Computed values

Within PBEsol, F substituting for O in Nb6O (C2/m) (1 in 4) is found to have a DOS within ~0.4 eV of EF of 0.715 states/eV per atom.

Within rMS-RPBEl, neutral titanium on the vanadium site (Ti_V) (site 1 of 2) in TiV5Sb2 (P-4m2) (32 atoms/cell) is found to have a DOS within ~0.4 eV of EF of 1.049 states/eV per atom.

Within r2SCAN, a bismuth-for-silicon substitution (BiSi) in WTi2C2Si (P63/mmc) (substituted fraction x = 1/8) is found to have a DOS within ~0.4 eV of EF of 0.451 states/eV per atom.

CuPSe (Pnma) was studied in r2SCAN, where its DOS within ~0.4 eV of EF equals 0.188 states/eV per atom.

Within r2SCAN, a neutral gallium vacancy (VGa) (4-fold site) in La2Ir4CuGa3 (P-4m2) (30 atoms/cell) is found to have a DOS within ~0.4 eV of EF of 0.478 states/eV per atom.

A bromine-for-selenium substitution (BrSe) (site 2 of 2) in Ag2HgSiSe3Te (Cm) (substituted fraction x = 1/12) was studied in PBEsol, where its DOS within ~0.4 eV of EF equals 0.118 states/eV per atom.

A neutral magnesium vacancy (VMg) (site 5 of 5) in Mg14GaSn (P4/mmm) (32 atoms/cell) was studied in r2SCAN-L, where its DOS within ~0.4 eV of EF equals 0.409 states/eV per atom.

A neutral titanium vacancy (VTi) in Ti2Al5 (I4/mmm) (35 atoms/cell) was studied in TPSS, where its DOS within ~0.4 eV of EF equals 0.662 states/eV per atom.

Within TPSS, HfNbTa6C4 (Cm) is found to have a DOS within ~0.4 eV of EF of 0.430 states/eV per atom.

Within r2SCAN+SOC, Pd14AuBi (P4/mmm) is found to have a DOS within ~0.4 eV of EF of 1.290 states/eV per atom.

Neutral zinc on the scandium site (ZnSc) in AlB2-type ScZn2 (36 atoms/cell) was studied in PBEsol, where its DOS within ~0.4 eV of EF equals 0.634 states/eV per atom.

Within HSE06, a gold-for-hafnium substitution (AuHf) (13-fold site) in Hf3Te2 (I4/mmm) (substituted fraction x = 1/15) is found to have a DOS within ~0.4 eV of EF of 0.371 states/eV per atom.